When Pd2USe4 (space group I41/a) is calculated with r2SCAN meta-GGA, the incompressibility is 82 GPa.
When HfInB (space group P$\bar{6}$m2, no. 187) is calculated with r²SCAN+rVV10, the net magnetic moment μ is 0.0 Bohr magnetons per atom.
We ran r²SCAN+rVV10 on Cs$_{2}$ZnInBi$_{2}$ (space group P$\bar{4}$m2, no. 115) and found that its net magnetic moment μ is 0.0 Bohr magnetons per atom.
We ran r2SCAN meta-GGA on ZrCu (space group Cmcm) and found that its formation energy from the elements is -0.1 eV/atom.
We ran r²SCAN+rVV10 on CaY$_{2}$Te$_{4}$ (space group R$\bar{3}$m, no. 166) and found that its formation energy from the elements is -1.7 eV/atom.
When Cu$_{29}$Be$_{3}$Ge$_{4}$ (space group P31m, no. 157) is calculated with r2SCAN meta-GGA, the V/N is 12 Å³ per atom.
We ran r2SCAN meta-GGA on Zn$_{2}$AlO$_{3}$F (space group P4$_{1}$, no. 76) and found that its shear modulus μ is 63 GPa and its Young's modulus of elasticity is 167 GPa.
We ran r2SCAN meta-GGA on NiPtZn$_{2}$ (space group P4/mmm, no. 123) and found that its incompressibility is 182 GPa.
We ran r2SCAN meta-GGA on LiZr$_{4}$Zn$_{7}$ (space group P2/m, no. 10) and found that its net magnetic moment μ is 0.4 Bohr magnetons per atom.
When LiLa$_{12}$Sn$_{2}$VO$_{24}$ (space group R3, no. 146) is calculated with r2SCAN meta-GGA, the V/N is 17 Å³ per atom.
We ran r2SCAN meta-GGA on a (01$\bar{1}$3)-oriented Ga$_{11}$Al$_{12}$Ge$_{2}$As$_{23}$ surface (space group P3m1, no. 156) (remark: may be polar) and found that its γ$_{surf}$ is 0.9 J/m^2.
We ran r²SCANh on LiSbTe$_{2}$ (space group R$\bar{3}$m, no. 166) and found that its net magnetic moment μ is 0.0 Bohr magnetons per atom.
When La$_{2}$Zr$_{2}$O$_{5}$Se$_{2}$ (space group I4/mmm, no. 139) is calculated with r2SCAN meta-GGA, the formation energy from the elements is -3.3 eV/atom.
When NdAlO3 (space group R-3c) is calculated with HSE06 hybrid DFT (remark: 4f levels left out), the calculated direct gap E$_{g}$^dir is 5.80 eV.
We ran r2SCAN meta-GGA on a (110)-oriented Ba$_{2}$LuBO$_{2}$N$_{2}$ surface (space group P4/mmm, no. 123) and found that its γ$_{surf}$ is 0.9 J/m^2.
We ran G₀W₀@r²SCAN on Tl$_{2}$SrTe$_{2}$ (space group R$\bar{3}$m, no. 166) (start: r²SCAN) and found that its minimum direct G0W0 band gap (r2SCAN starting point) is 2.34 eV and its direct QP gap minus fundamental QP gap (G_0W_0 from r2SCAN) is 0.41 eV.